Compound & Case & Theory & Remark & Quadrupole coupling C_Q of ⁶⁷Zn [MHz] \\
\hline
amorphous phase of InGaZnO4 (3 K/ps quench) & Zn atom (bonded to 4 O; 3.48 Å from the defect) at an O vacancy holding one H (charge -1; as H on metal; the missing O was bonded to 1 In, 1 Ga and 2 Zn; nearest metals Zn at 1.6 Å, Zn at 1.9 Å, Ga at 2.2 Å, In at 2.6 Å and Ga at 3.0 Å) & LAK on r²SCAN geometries & such values missed their lab check; a learned potential made the glass; metals trap two of the electrons, and in HSE06 such forms are almost never as stable as charge +1 & 24.5 \\